First-principles data

Crystal	Space group	Theory	Absorption of a small sphere in water (400 to 700 nm) [μm²/μm³]	Absorption of a small sphere in water (700 to 1350 nm) [μm²/μm³]
Ta<sub>2</sub>NbIr	Fm-3m, #225	r²SCAN	8.6	2.2
orthorhombic GaPd2Pr	Pnma, #62	r²SCAN	16	5.5